Simulation summary

Crystal  Space group  Theory  Volume in a learned potential, at its own relaxed structure [Å³ per atom]  Formation energy in a learned potential, at its own relaxed structures [eV per atom]  Energy above rivals in a learned potential, at its own relaxed structures [meV per atom]
Sc3In3Ta2N4  #166  the learned potential PET-MAD, at its own relaxed structure and not DFT's  14.76  -1.262  124